| Formula | Symmetry | Method | Remark | Result |
|---|---|---|---|---|
| Cd₂Mg₄S₅Se | R3m, rhombohedral | LDA | - | harmonic average of the effective mass of holes over crystal directions 0.530 m₀ |
| NaBaOH | P4/nmm, tetragonal | revTPSS | doubtful | harmonic average of the effective mass of holes over crystal directions 1.615 m₀ |
| Cd₂Pb₂SeS₃ | C2, monoclinic | TASK | - | harmonic average of the effective mass of holes over crystal directions 0.395 m₀ |
| Y₂TeSeH₂ | P6̄m2, hexagonal | LDA | - | harmonic average of the effective mass of holes over crystal directions 0.169 m₀ |
| ScIn₂N₃ | Cmc2₁, orthorhombic | r2SCAN | - | harmonic average of the effective mass of holes over crystal directions 0.791 m₀ |
| Cs₂TlVSe₄ | I4̄2m, tetragonal | mBJ | doubtful | harmonic average of the effective mass of holes over crystal directions 1.488 m₀ |
| KNa₄Br₅ | R3̄m, rhombohedral | r2SCAN | - | harmonic average of the effective mass of holes over crystal directions 1.647 m₀ |
| Cs₂KRbAg₂Sb₂ | Pm, monoclinic | PBEsol | doubtful | harmonic average of the effective mass of holes over crystal directions 5.805 m₀ |
| RbNa2NbO4 | I-42m | PBEsol | doubtful | harmonic average of the effective mass of holes over crystal directions 3.849 m₀ |
| Cs₃YNb₂O₈ | P3̄m1, trigonal | r2SCAN | doubtful | harmonic average of the effective mass of holes over crystal directions 3.349 m₀ |
| GaAlSTeSe | P1, triclinic | LDA | - | harmonic average of the effective mass of holes over crystal directions 0.403 m₀; enthalpy of mixing ΔH_mix from the Cc end members GaAlSSe₂ and GaAlSTe₂ 8.558 meV atom⁻¹ |
| CsAsTe2 | R3m | AK13 | doubtful | harmonic average of the effective mass of holes over crystal directions 1.519 m₀ |
| Cs2RbBi3Te2SSe3 | P1 | PBEsol | doubtful | harmonic average of the effective mass of holes over crystal directions 0.734 m₀ |
| InGaAl2AsPSb2 | P1 | r2SCAN | - | harmonic average of the effective mass of holes over crystal directions 0.184 m₀; maximum phonon frequency at Γ (simulation cell) 369.1 cm⁻¹; enthalpy of mixing ΔH_mix from the P2 end members InGaAl₂P₂Sb₂ and InGaAl₂As₂Sb₂ 0.920 meV atom⁻¹ |
| CuHg₂As₂O₈ | P1̄, triclinic | r2SCAN | doubtful | harmonic average of the effective mass of holes over crystal directions 3.208 m₀ |
| NaSr2InI4Br2 | P1 | GAM | - | harmonic average of the effective mass of holes over crystal directions 3.497 m₀ |
| Zn₂SnSiAs₂P₂ | P1, triclinic | r2SCAN+D3(BJ)-ATM | - | harmonic average of the effective mass of holes over crystal directions 0.211 m₀; enthalpy of mixing ΔH_mix from the I4̄ end members Zn₂SnSiAs₄ and Zn₂SnSiP₄ 2.817 meV atom⁻¹ |
| OsRuAs₄ | P2/m, monoclinic | OFR2 | doubtful | harmonic average of the effective mass of holes over crystal directions 0.927 m₀ |
| KRb₂F₃ | I4/mmm, tetragonal | PBEsol | doubtful | harmonic average of the effective mass of holes over crystal directions 5.232 m₀ |
| MgMn₂O₈ | P3̄m1, trigonal | optB88-vdW | - | harmonic average of the effective mass of holes over crystal directions 2.570 m₀ |
| CuAg₂C₃N₃S₃ | Cm, monoclinic | HSE03 | - | harmonic average of the effective mass of holes over crystal directions 0.762 m₀; VRH shear modulus G 8.45 GPa; VRH Young's modulus 23.09 GPa; maximum phonon frequency at Γ (simulation cell) 2262 cm⁻¹; enthalpy of mixing ΔH_mix from the R3m end members CuCNS and AgCNS 3.065 meV atom⁻¹; isotropic Poisson ratio (VRH) 0.367 |
| K₂Mg₂SbBi | P4mm, tetragonal | optPBE-vdW | doubtful | harmonic average of the effective mass of holes over crystal directions 0.252 m₀ |
| Cd₂Hg₂ZnS₅ | R3m, rhombohedral | r2SCAN | - | harmonic average of the effective mass of holes over crystal directions 0.257 m₀ |
| Ag₃TeF | R3, rhombohedral | r2SCAN+D3(BJ) | - | harmonic average of the effective mass of holes over crystal directions 0.501 m₀ |
| K₂MgZnF₆ | Fm3̄m, cubic | r2SCAN | doubtful | harmonic average of the effective mass of holes over crystal directions 4.832 m₀ |
| Cu₂HgSnS₂Se₂ | Fmm2, orthorhombic | HSE06 | - | harmonic average of the effective mass of holes over crystal directions 1.339 m₀ |
| K₂LiInBr₂Cl₄ | P1, triclinic | PBEsol | doubtful | harmonic average of the effective mass of holes over crystal directions 6.759 m₀ |
| K₂PbBr₄ | C2/m, monoclinic | TPSS | doubtful | harmonic average of the effective mass of holes over crystal directions 1.009 m₀ |
| Na₂Be₂AsP | C2/m, monoclinic | PBEsol | - | harmonic average of the effective mass of holes over crystal directions 0.366 m₀; VRH shear modulus G 37.75 GPa; VRH Young's modulus 90.40 GPa; maximum phonon frequency at Γ (simulation cell) 641.7 cm⁻¹; enthalpy of mixing ΔH_mix from the P63/mmc end members NaBeP and NaBeAs 2.618 meV atom⁻¹; isotropic Poisson ratio (VRH) 0.197 |
| Na2HfSeO6 | R-3 | PBEsol | - | harmonic average of the effective mass of holes over crystal directions 2.758 m₀; VRH shear modulus G 88.39 GPa; VRH Young's modulus 222.6 GPa; C11 291.5 GPa; C12 89.22 GPa |
| SnSi₅C₆ | Pmm2, orthorhombic | PBEsol | - | harmonic average of the effective mass of holes over crystal directions 0.596 m₀; VRH shear modulus G 161.9 GPa; VRH Young's modulus 384.2 GPa; isotropic Poisson ratio (VRH) 0.186; calculated Vickers hardness (empirical relation) 24.45 GPa |
| CsKPb₂O₃ | C2, monoclinic | r2SCAN+rVV10 | - | harmonic average of the effective mass of holes over crystal directions 0.361 m₀; enthalpy of mixing ΔH_mix from the I213 end members K₂Pb₂O₃ and Cs₂Pb₂O₃ 19.20 meV atom⁻¹ |